DFT results

In experiments on MgO (Fm-3m), the mean surface energy is 1.2 J/m² (approximate). At the GGA-PBE level, the (110) surface of zinc-blende MgO (4.9 Å film) shows an E<sub>surf</sub> of 1.3 J m⁻².
At the DFT-LDA level, Al2 As1 N1 (P3m1) shows an average volume per atom of 16 Å³/atom.
According to GGA-PBEsol, the (101) surface of CuAl2-type Zr<sub>2</sub>Rh (10.5 Å film) has an average DOS within approximately ±0.2 eV of the Fermi level of 1.257 states/eV per atom.
According to AM05, a substitutional C impurity at the N site (3-fold site) in Ga1 N5 Sr6 (P6<sub>3</sub>/mcm) (1 in 10) has a net spin magnetic moment per cell of 1 μ_B and a largest single-site spin moment (m<sub>max</sub>) of 0.521 μ_B.